rev-vdW-DF2 predicts that the transition state for diffusion of O into the Ru(0001) surface (the most weakly bound atom of an adsorbed layer of 5.2 O atoms/nm² (3 per cell), with the others left on the surface, between its most stable site up to 2.15 Å deep and that 2.15 to 4.3 Å deep) has a maximum host-atom displacement induced by all O atoms in the cell of 0.35 Å and a total strain energy of the substrate in the simulation cell, arising from all its O atoms of 3.26 eV.
rev-vdW-DF2 gives the band of the Si-O stretch of O bonded to Hf and Si (mixed with the Hf-O stretch of O bonded to Hf and Si; motion of the slab's own bonds; one mode per cell) at the reacting site after the step O-H* + HfCp(NMe2)3 → O-Hf(C5H5)(NMe2)2* + HNMe2 on hydroxylated (101) face of α-cristobalite SiO2 with 4.9 OH nm⁻² present as single silanols (1.6 nm² cell) (remark: such values missed their lab check in r2SCAN+rVV10; the product may have lower forms) an ω_harm of 1023 cm⁻¹.